Simulation summary

CdTe (F-43m) with Sb replacing 6.25% of the Te atoms (9.0×10²⁰ cm⁻³), periodically repeated neutral impurity, at the pure host's r2SCAN+rVV10 lattice constants, SOC not included; LAK on r2SCAN geometries (remark: not checked against measurements); mean energy of the Sb p level in the valence band above the valence band edge: -0.42 eV; bottom of the Sb p level in the valence band (above the valence band edge): -0.59 eV; top of the Sb p-like level in the VB relative to the VBM: -0.18 eV; filling fraction of the Sb p level lying in the VB: 98 %; share on Sb of the Sb p level in the valence band: 32 %